Within HISS, a (001) film of CsBH4 (about 14 Å thick (on the ordered crystal's own axes), with Cl for the outermost H) is found to have a calculated minimum vertical band gap of 2.955 eV.

Within r²SCAN, La5Ge2Sb [Fmmm] is found to have a density of states within about 0.4 eV of the Fermi energy of 1.094 states/eV per atom.

Within HSE06, the HfAs (010) surface [Cmcm] (film 9.7 angstroms in thickness) (remark: doubtful: it includes the strain energy of another functional's geometry) is found to have a specific surface energy of 1.20 J/m^2.

Within GGA-PBEsol, Se at the Te position in NaCl-type GaTe (on 1 of 16 sublattice sites) is found to have a unit cell dimension a of 5.785 Å, an avg. dopant–NN distance (6 neighbors) of 2.802 Å and a change in cell volume per atom of -1.087 %.

ordered PtS0.5Te1.5 [C2/m] was studied in r²SCAN+D3(BJ), where its unit cell dimension a equals 16.03 Å, its b-axis length equals 3.861 Å, its lattice parameter c equals 12.36 Å, its mass density equals 8.643 g/cc, its mean NN distance equals 2.554 Å and its β (conventional cell) equals 126.0 degrees.

Within vdW-DF-cx, Ag2Pd9Mo [P4/mmm] is found to have a density of states within about 0.4 eV of the Fermi energy of 1.023 states/eV per atom.

Sn7LiRh4 [C2/m] (dopants on nearby sites) was studied in GGA-PBEsol (remark: doubtful), where its binding energy Eb of the defect pair (negative for attraction) equals 0.182 eV.

SbTeCl [P3m1] was studied in MS2, where its harmonic average of the effective mass of holes over crystal directions equals 0.987 m_0.

Within PET-OMAD-S (machine-learned potential), SrSiBi2O8 [P-3] is found to have a maximum zone-centre phonon frequency ω_max of the modelled cell of 718.2 cm^-1.

Within GGA-PBEsol, Ni at the Co position (12-fold site) in Co7Ti4Ge3Si3 [R3m] (on 1 of 14 sublattice sites) is found to have a substitution energy E_sub of 0.14 eV.

Within GGA-PBEsol, O at the N position (next to 5 Ti and 1 Zr) in ordered Zr0.25Ti0.75N [Cmmm] (6.25% O-doped) is found to have a density of states within about 0.4 eV of the Fermi energy of 0.404 states/eV per atom.

Within MS-B86bl, As at the Se position (next to 3 Zr) in ZrHf2Se2Te4 [P3m1] (on 1 of 8 sublattice sites) is found to have a density of states within about 0.4 eV of the Fermi energy of 0.212 states/eV per atom.

Within WC, the neutral O vacancy (site 2 of 4) in ZnLu2O4 [C2/m] (relative to the pure elements, supercell of 28 atoms) (remark: doubtful: it includes the strain energy of another functional's geometry) is found to have a defect formation enthalpy ΔHf of 5.23 eV.

the Ga2AuMgBa (100) surface [Imm2] (film 4.5 angstroms in thickness) was studied in GGA-PBEsol, where its specific surface energy equals 0.79 J/m^2.

Within PET-OMat-S (machine-learned potential), Ag2Cu3Pd2 [Cm] is found to have a polycrystalline shear modulus in the Voigt-Reuss-Hill approximation of 34.52 GPa, an E_VRH of 95.08 GPa, a maximum zone-centre phonon frequency ω_max of the modelled cell of 198.8 cm^-1, an alloy formation enthalpy from the C2/m parent compounds Pd2Ag5 and Pd2Cu5 of 54.56 meV per atom, a polycrystalline Poisson's ratio ν (Hill average) of 0.377 and a speed of sound (longitudinal, polycrystalline) of 4.161 km s⁻¹.

A film, in (110) orientation, of InLaMgSr (about 14 Å thick, with cadmium in place of the outermost indium) was studied in HSE06, where its density of states within about 0.2 eV of the Fermi energy equals 0.764 states/eV per atom.

the L21 InAg2Tm (110) surface (film 9.7 angstroms in thickness) was studied in PET-OMat-S (machine-learned potential), where its specific surface energy equals 0.92 J/m^2.

A neutral O interstitial defect in GaIn6Sb7 [P1] (supercell of 28 atoms) was studied in HSE06, where its calculated largest spacing between adjacent energy levels near the Fermi level equals 0.459 eV and its calculated E_LUMO − E_HOMO equals 0.459 eV.

Fe4NbTi [P-3m1] was studied in PBEsol+DMFT, where its calculated bandgap equals 0.00 eV.

In at the Sr position (9-fold site) in n = 3 Ruddlesden–Popper Ti3Sr4O10 (25% In-doped) was studied in r²SCAN (remark: doubtful: the result may have an error that comes from the set-up or the analysis), where its avg. dopant–NN distance (9 neighbors) equals 2.728 Å.

the Sn3AuSb (001) surface [P2_1/c] (film 5.9 angstroms in thickness) was studied in r²SCAN+rVV10 (remark: doubtful: it includes the strain energy of another functional's geometry), where its specific surface energy equals 0.50 J/m^2.

Within HSE06+D3, a sheet of InClBr2 [C2] (1 layer) is found to have a calculated bandgap of 4.49 eV.

Within HSE06, Ge at the Mg position in MgC2 [P4_2/mnm] (on 1 of 16 sublattice sites) is found to have a calculated largest spacing between adjacent energy levels near the Fermi level of 2.038 eV and a calculated E_LUMO − E_HOMO of 2.038 eV.

The (10-10) surface of ScNi2Sb [P63/mmc] (7.2 Å film) was studied in EV93, where its density of states within about 0.2 eV of the Fermi energy equals 0.696 states/eV per atom.